| formula | symmetry | system | theory | remark | formation energy per atom relative to the parent bulk crystal at 0 K [eV per atom] | excess energy normalized by the nominal surface area at 0 K [J m-2] |
|---|---|---|---|---|---|---|
| AlCo | Pm-3m | freestanding [111]-oriented nanowire, 1.26 nm in diameter,, wire stoichiometry Al27Co27, 54 atoms in the 1D unit cell | RPBE on rescaled PBEsol geometries | not checked against measurements | 0.512 | 2.22 |
| NiSi2 | Fm-3m | free-standing 1.21 nm diameter [100] nanowire, 48 atoms per repeat, as Ni16Si32 | RPBE on rescaled r²SCAN geometries | not checked against measurements | 0.320 | 1.16 |